LC-ωPBE-D3(BJ)/SMD//B3LYP-D4 gives Si–N bond cleavage in Si(CH₃)₃-NHSiH₃ (SiCN cluster model) by HF with HCl in aqueous solution (direct mechanism with no adduct intermediate, 3 additional explicit waters, preformed etchant complex at 1 mol/L) (remark: this method missed its lab check; ωB97M-V's Si-N barriers are far below those from measured etch rates) a free energy of activation ΔG_act (25 °C, max. rise from reactants or any prior minimum) of 40.0 kJ mol⁻¹ and a lg(k/s⁻¹) per bond from Eyring theory at 25 °C and c(preassociated etchant) = 1 mol/L of 5.8.
ωB97M-V/C-PCM//B3LYP-D4 gives the aqueous cleavage of the Sn-O bond of Sn(OH)F2-OSn(OH)3 (a cluster model of SnO2) by F⁻ (3 further explicit waters, etchant at 1 mol/L, an alternative to the lowest path found, a path on which the metal first binds the new group) (remark: this method missed its lab check; the metal has fewer neighbors than in many solids, so may react far more easily than its film; the metal may hold too few waters; ωB97M-V's barriers on metals are below measured ones; forms with a further bridge, which can be much lower, were left out) a free energy of activation ΔG_act (25 °C, max. rise from reactants or any prior minimum) of 71.6 kJ mol⁻¹.
LC-ωPBE-D3(BJ)/SMD//B3LYP-D4 gives the oxidation of the Si–H bond in the silicon cluster model Si(SiH₃)₃–H by aqueous H₂O₂ (oxidation in a single concerted step, etchant 1 M, no additional explicit water) (remark: this method missed its lab check; a closed shell was kept, though an open one is lower; B3LYP-D4 and ωB97M-V disagree, so the saddle may be misplaced) a free energy of activation ΔG_act (25 °C, max. rise from reactants or any prior minimum) of 210.6 kJ mol⁻¹ and a log₁₀(k_TST/s⁻¹) per bond (25 °C, [etchant] = 1 M) of -24.1.
ωB97M-V/C-PCM//B3LYP-D4 gives the aqueous cleavage of the Si-O bond of Si(OSiH3)F2-OSiH3 (a cluster model of SiO2) by HF2⁻ (1 further explicit water, etchant at 1 mol/L, associative path) (remark: this method missed its lab check; with so few waters the barrier may be far off) a free energy of activation ΔG_act (25 °C, max. rise from reactants or any prior minimum) of 38.3 kJ mol⁻¹ and a log₁₀(k_TST/s⁻¹) per bond (25 °C, [etchant] = 1 M) of 6.1.